{"compound": "Ni-Rh-Al compound Ni7RhAl8", "space_group": "Cmmm, orthorhombic", "system": "middle pair", "method": "HSE06", "density of electronic states g(E) within roughly 0.4 eV on either side of the Fermi level [states/eV per atom]": 0.288}
{"compound": "Zr4AlC2Sb", "space_group": "P-6m2", "system": "neutral Al-on-Zr antisite (site 2 of 2), 32-atom cell, from the pure elements", "method": "r2SCAN+D3(BJ)-ATM+SOC", "remark": "doubtful: it includes the strain energy of another functional's geometry", "formation energy E_f [eV]": 2.53}
{"compound": "MoN (molybdenum mononitride)", "space_group": "P31c, trigonal", "system": "platinum dopant on a molybdenum site (site 1 of 2), 1 in 24", "method": "r2SCAN", "remark": "doubtful: a reported test of magnetic order or of stability may not show what is said of it", "substitution energy E_sub [eV]": 4.11}
{"compound": "Si5Ge3Sn2", "space_group": "Imm2, orthorhombic", "system": "neutral missing tin atom (next to 2 Ge and 2 Si), 30-atom cell, from the pure elements", "method": "r2SCAN", "formation energy E_f [eV]": 2.59}
{"compound": "Mg2Rh", "space_group": "Cmcm", "method": "PBEsol", "Debye temperature ΘD from the average sound velocity [K]": 381.8}
{"compound": "Ti4GaC2S(11-20) slab", "space_group": "P-6m2, hexagonal", "system": "6.2 Å film", "method": "r2SCAN", "γ_surf [J/m^2]": 2.36}
{"compound": "La-Cu-Zn compound La4CuZn", "space_group": "P4/mmm, tetragonal", "system": "(1 1 0)-oriented surface, 7.9 Å film", "method": "HSE06", "density of electronic states g(E) within roughly 0.2 eV on either side of the Fermi level [states/eV per atom]": 0.738}
{"compound": "Cr-Fe compound Cr2Fe5", "space_group": "I4/mmm, tetragonal", "method": "PBEsol", "volume [Å³/atom]": 10.9}